First-principles data

| Formula | Space group | Theory | V/N [Å³/atom] |
|---|---|---|---|
| ZrMo2CrN4 | P3m1 | DFT (PBEsol) | 9.9 |
| C12H4N2O2 | P-1 | r²SCAN+D3(BJ) | 10.8 |